Computed values

We ran harmonic transition-state theory on optB88-vdW//rev-vdW-DF2 on the reaction Al(Me-amd)(C2H5)2* → Al(Me-amd)(C2H5)* + C2H5* on Al-terminated NiAl(100) (Me-amd: N,N'-dimethylacetamidinate) (remark: the same calculation in rev-vdW-DF2 missed its lab check on barriers; a bond is so stretched that an adsorbate may be little more than its pieces) and found that its base-10 logarithm of the forward reaction rate constant in s⁻¹ at 200 °C is 7.4, its base-10 logarithm of the forward reaction rate constant in s⁻¹ at 300 °C is 8.3 and its base-10 logarithm of the forward reaction rate constant in s⁻¹ at 400 °C is 9.0.
When SiH2I2* dissociation into SiH2I* and I* on Si-terminated CoSi2(111) with 9.0 preadsorbed Cl atoms per nm² (periodic surface cell of 1.12 square nanometres) is calculated with harmonic transition-state theory on optB88-vdW//rev-vdW-DF2 (remark: the same calculation in rev-vdW-DF2 missed its lab check on clean surfaces' barriers; the surface itself rearranges; may include a further rebuilding of the surface; only an estimate, as no saddle converged), the base-10 logarithm of the forward reaction rate constant in s⁻¹ at 200 °C is -14.8, the base-10 logarithm of the forward reaction rate constant in s⁻¹ at 300 °C is -9.8, the base-10 logarithm of the forward reaction rate constant in s⁻¹ at 400 °C is -6.3 and the log10(reaction probability per collision from the gas) at 300 °C, site blocking by the layer ignored is -22.4.
When the formation of 2 H* from H2* on Mo(110) carrying 2.3 EtCp groups/nm² (periodic surface cell of 1.75 square nanometres) is calculated with harmonic transition-state theory on optB88-vdW//rev-vdW-DF2 (remark: the same calculation in rev-vdW-DF2 missed its lab check on clean surfaces' barriers; an adsorbed state may be short-lived; it may split as it lands; the saddle has no imaginary mode on a rigid slab; the saddle is mainly another motion than the bond's breaking), the base-10 logarithm of the forward reaction rate constant in s⁻¹ at 200 °C is 12.8, the base-10 logarithm of the forward reaction rate constant in s⁻¹ at 300 °C is 12.8 and the base-10 logarithm of the forward reaction rate constant in s⁻¹ at 400 °C is 12.8.
We ran harmonic transition-state theory on r2SCAN+rVV10//rev-vdW-DF2 on the reaction Ru(cymene)(tmm)* → Ru(CH2C(CH)CH2)(cymene)* + H* on Ru(0001) precovered with 1.9 tmm per nm² (1.59 nm² cell, cymene: p-cymene, tmm: trimethylenemethane) (remark: the same calculation in rev-vdW-DF2 missed its lab check on clean surfaces' barriers; the barrier may be too low, as DFT didn't follow the whole path; may be too fast, as any rise to the separated fragments isn't counted) and found that its base-10 logarithm of the forward reaction rate constant in s⁻¹ at 200 °C is 11.7, its base-10 logarithm of the forward reaction rate constant in s⁻¹ at 300 °C is 11.7 and its base-10 logarithm of the forward reaction rate constant in s⁻¹ at 400 °C is 11.7.